Calculated properties

crystal, case, method, remark, result
ligand substitution [In(H2O)6]³⁺ + C5H8NO2⁻ → [In(C5H8NO2)(H2O)4]²⁺ + 2 H2O in water, "ligand, in any protonation state: L-prolinate", ωB97M-V/SMD//B3LYP-D4 with no outer waters, this method missed its lab check; the method's mean absolute error on like measurements is 9.3 log units, log10 of the binding constant at 25 °C 19.0; standard Gibbs energy of reaction at 25 °C -108.4 kJ/mol
reaction [Au(NO3)(H2O)] + NO3⁻ ⇌ [Au(NO3)2]⁻ + H2O in aqueous solution, "ligand, in any protonation state: nitrate", DLPNO-CCSD(T)/CBS//B3LYP-D4 plus ωB97M-V/SMD solvation with no outer waters, the same calculation in ωB97M-V/SMD missed its lab check; the method's mean absolute error on like measurements is 9.5 log units, log10 of the binding constant at 25 °C 2.0
displacement of H2O from [Au(C3H4N2)(H2O)3]³⁺ by C3H4N2 to form [Au(C3H4N2)2(H2O)2]³⁺ in aqueous solution, "ligand, in any protonation state: pyrazole", PBE0-D3(BJ)/SMD//B3LYP-D4 with 12 explicit outer waters, the same calculation in ωB97M-V/SMD missed its lab check; the method's mean absolute error on like measurements is 3.3 log units, log10 of the binding constant at 25 °C 9.1
the aqueous equilibrium [Mn(C2H8N2)(H2O)4]²⁺ + C2H8N2 ⇌ [Mn(C2H8N2)2(H2O)2]²⁺ + 2 H2O, "ligand, in any protonation state: ethylenediamine", ωB97M-V/SMD//B3LYP-D4 with 12 explicit outer waters, this method missed its lab check; the method's mean absolute error on like measurements is 2.5 log units; a structure keeps a stray imaginary mode, log10 of the binding constant at 25 °C 5.1; standard Gibbs energy of reaction at 25 °C -29.3 kJ/mol
the aqueous equilibrium [Ag(CH2N5)(H2O)] + CH2N5⁻ ⇌ [Ag(CH2N5)2]⁻ + H2O, "ligand, in any protonation state: 5-aminotetrazolate", PBE0-D3(BJ)/SMD//B3LYP-D4 with no outer waters, the same calculation in ωB97M-V/SMD missed its lab check; the method's mean absolute error on like measurements is 10.0 log units, log10 of the binding constant at 25 °C 7.9
aqueous complexation of [Ce(H2O)8]³⁺ with the dianion C7H4O3²⁻ yielding [Ce(C7H4O3)(H2O)6]⁺ plus 2 H2O, "ligand, in any protonation state: salicylate", r2SCAN-D4/SMD//B3LYP-D4 with no outer waters, "the same calculation in ωB97M-V/SMD missed its lab check; the method's mean absolute error on like measurements is 10.1 log units; Ce's f orbital was held fixed, which can move it by several kJ/mol", log10 of the binding constant at 25 °C 20.4
conversion of aqueous [La(C2H4NO2)(H2O)8]²⁺ to [La(C2H4NO2)2(H2O)5]⁺ with uptake of one C2H4NO2⁻ and loss of 3 H2O, "ligand, in any protonation state: glycinate", ωB97M-V/SMD//B3LYP-D4 with 12 explicit outer waters, this method missed its lab check; the method's mean absolute error on like measurements is 2.5 log units, log10 of the binding constant at 25 °C 2.5; standard Gibbs energy of reaction at 25 °C -14.1 kJ/mol
the aqueous equilibrium [VO(H2O)5]²⁺ + C2H4O7P2⁴⁻ ⇌ [VO(C2H5O7P2)(OH)(H2O)2]²⁻ + 2 H2O, "ligand, in any protonation state: 1-hydroxyethane-1,1-diphosphonate", r2SCAN-D4/SMD//B3LYP-D4 with 12 explicit outer waters, the same calculation in ωB97M-V/SMD missed its lab check; the method's mean absolute error on like measurements is 2.9 log units; a structure keeps a stray imaginary mode, log10 of the binding constant at 25 °C 19.8
C3H3N2⁻ binding to [Ir(H2O)6]³⁺ in water (giving [Ir(C3H4N2)(OH)(H2O)4]²⁺ + H2O), "ligand, in any protonation state: pyrazole", DLPNO-CCSD(T)/CBS//B3LYP-D4 plus ωB97M-V/SMD solvation with no outer waters, the same calculation in ωB97M-V/SMD missed its lab check; the method's mean absolute error on like measurements is 9.5 log units, log10 of the binding constant at 25 °C 35.3
the aqueous equilibrium [Cu(H2O)6]²⁺ + C9H6NO⁻ ⇌ [Cu(C9H6NO)(H2O)4]⁺ + 2 H2O, "ligand, in any protonation state: 8-hydroxyquinolinate", PBE0-D3(BJ)/SMD//B3LYP-D4 with no outer waters, the same calculation in ωB97M-V/SMD missed its lab check; the method's mean absolute error on like measurements is 10.0 log units, log10 of the binding constant at 25 °C 23.5
C6H5N3 binding to [Cu(C6H5N3)(H2O)5]²⁺ in water (giving [Cu(C6H5N3)2(H2O)4]²⁺ + H2O), "ligand, in any protonation state: benzotriazole", ωB97M-V/SMD//B3LYP-D4 with 12 explicit outer waters, this method missed its lab check; the method's mean absolute error on like measurements is 2.5 log units, log10 of the binding constant at 25 °C 3.5; standard Gibbs energy of reaction at 25 °C -19.7 kJ/mol
the aqueous equilibrium [CuI(H2O)4]⁺ + I⁻ ⇌ [CuI2(H2O)3] + H2O, -, r2SCAN-D4/SMD//B3LYP-D4 with no outer waters, the same calculation in ωB97M-V/SMD missed its lab check; the method's mean absolute error on like measurements is 10.1 log units, log10 of the binding constant at 25 °C 6.8
C2H4NO2⁻ binding to [Ti(H2O)6]³⁺ in water (giving [Ti(C2H5NO2)(OH)(H2O)4]²⁺ + H2O), "ligand, in any protonation state: glycinate", r2SCAN-D4/SMD//B3LYP-D4 with no outer waters, the same calculation in ωB97M-V/SMD missed its lab check; the method's mean absolute error on like measurements is 10.1 log units, log10 of the binding constant at 25 °C 24.5
the aqueous equilibrium [Cu(H2O)6]²⁺ + C5H10NO2S⁻ ⇌ [Cu(C5H10NO2S)(H2O)3]⁺ + 3 H2O, "ligand, in any protonation state: L-methioninate", r2SCAN-D4/SMD//B3LYP-D4 with no outer waters, the same calculation in ωB97M-V/SMD missed its lab check; the method's mean absolute error on like measurements is 10.1 log units, log10 of the binding constant at 25 °C 22.5
complexation equilibrium [Ru(C2H4NO2)(H2O)4]⁺ + C2H4NO2⁻ ⇄ [Ru(C2H4NO2)2(H2O)2] + 2 H2O in water, "ligand, in any protonation state: glycinate", r2SCAN-D4/SMD//B3LYP-D4 with no outer waters, the same calculation in ωB97M-V/SMD missed its lab check; the method's mean absolute error on like measurements is 10.1 log units, log10 of the binding constant at 25 °C 17.6
the aqueous equilibrium [Mo(H2O)6]³⁺ + C6H4O2²⁻ ⇌ [Mo(C6H4O2)(H2O)4]⁺ + 2 H2O, "ligand, in any protonation state: catecholate", r2SCAN-D4/SMD//B3LYP-D4 with 12 explicit outer waters, the same calculation in ωB97M-V/SMD missed its lab check; the method's mean absolute error on like measurements is 2.9 log units, log10 of the binding constant at 25 °C 21.4
aqueous-phase process [Ba(H2O)9]²⁺ + C2H4O7P2⁴⁻ → [Ba(C2H4O7P2)(H2O)4]²⁻ + 5 H2O, "ligand, in any protonation state: 1-hydroxyethane-1,1-diphosphonate", r2SCAN-D4/SMD//B3LYP-D4 with no outer waters, the same calculation in ωB97M-V/SMD missed its lab check; the method's mean absolute error on like measurements is 10.1 log units, log10 of the binding constant at 25 °C 17.9
the aqueous equilibrium [Co(H2O)6]²⁺ + C6H6NO6³⁻ ⇌ [Co(C6H6NO6)(H2O)2]⁻ + 4 H2O, "ligand, in any protonation state: nitrilotriacetate", r2SCAN-D4/SMD//B3LYP-D4 with 12 explicit outer waters, the same calculation in ωB97M-V/SMD missed its lab check; the method's mean absolute error on like measurements is 2.9 log units, log10 of the binding constant at 25 °C 19.6
aqueous ligand substitution [Ru(C2H8N2)2(H2O)2]³⁺ + C2H8N2 → [Ru(C2H8N2)3]³⁺ + 2 H2O, "ligand, in any protonation state: ethylenediamine", r2SCAN-D4/SMD//B3LYP-D4 with 12 explicit outer waters, the same calculation in ωB97M-V/SMD missed its lab check; the method's mean absolute error on like measurements is 2.9 log units; a structure keeps a stray imaginary mode, log10 of the binding constant at 25 °C 13.4
solution-phase equilibrium C2H8N2 + [Pd(C2H8N2)(H2O)2]²⁺ ⇌ [Pd(C2H8N2)2]²⁺ + 2 H2O (solvent: water), "ligand, in any protonation state: ethylenediamine", ωB97M-V/SMD//B3LYP-D4 with 12 explicit outer waters plus a DLPNO-CCSD(T) correction found without them, the same calculation in ωB97M-V/SMD missed its lab check; the method's mean absolute error on like measurements is 2.3 log units; a structure keeps a stray imaginary mode, log10 of the binding constant at 25 °C 21.4
the aqueous equilibrium [Fe(H2O)6]³⁺ + C5H7NO4²⁻ ⇌ [Fe(C5H8NO4)(OH)(H2O)3]⁺ + 2 H2O, "ligand, in any protonation state: L-glutamate", r2SCAN-D4/SMD//B3LYP-D4 with 12 explicit outer waters, the same calculation in ωB97M-V/SMD missed its lab check; the method's mean absolute error on like measurements is 2.9 log units, log10 of the binding constant at 25 °C 14.0
conversion of aqueous [Ru(C2H3O2)(H2O)5]⁺ and C2H3O2⁻ into dissolved [Ru(C2H3O2)2(H2O)4] plus H2O, "ligand, in any protonation state: acetate", DLPNO-CCSD(T)/CBS//B3LYP-D4 plus ωB97M-V/SMD solvation with no outer waters, the same calculation in ωB97M-V/SMD missed its lab check; the method's mean absolute error on like measurements is 9.5 log units, log10 of the binding constant at 25 °C 8.4
ligand exchange [VO(H2O)5]²⁺ + C2H6O7P2²⁻ ⇄ [VO(C2H6O7P2)(H2O)3]⁰ + 2 H2O in aqueous medium, "ligand, in any protonation state: 1-hydroxyethane-1,1-diphosphonate", ωB97M-V/SMD//B3LYP-D4 with no outer waters, this method missed its lab check; the method's mean absolute error on like measurements is 9.3 log units, log10 of the binding constant at 25 °C 19.8; standard Gibbs energy of reaction at 25 °C -112.9 kJ/mol
complex formation in water according to [Zn(H2O)6]²⁺ + C6H6NO6³⁻ = [Zn(C6H6NO6)(H2O)2]⁻ + 4 H2O, "ligand, in any protonation state: nitrilotriacetate", LC-ωPBE-D3(BJ)/SMD//B3LYP-D4 with no outer waters, the same calculation in ωB97M-V/SMD missed its lab check; the method's mean absolute error on like measurements is 10.4 log units, log10 of the binding constant at 25 °C 32.0